Computed values

Ti2CN in I4_1/amd, No. 141, gold diffusing by the vacancy mechanism, ordered-alloy cell, substitutional defect at Ti as a complex with a Ti monovacancy; DFT (r2SCAN); Bader charge on Au at the saddle point: -0.49 e; Au magnetic moment at the saddle point: 0 Bohr magnetons; V_rel (saddle point): 9.9 Å3; nearest gold-carbon distance at the transition state: 2.13 Å; nearest gold-nitrogen distance at the transition state: 2.52 Å; nearest gold-titanium distance at the transition state: 2.59 Å